Calculated properties

orthorhombic ScZrBi2 in #51 | r2SCAN+rVV10 | average volume per atom 27.1 Å³/atom
Ca3Nb2S7 in Cmc21 | r2SCAN+rVV10 | modulus of elasticity in shear 31 GPa | Young's modulus 81 GPa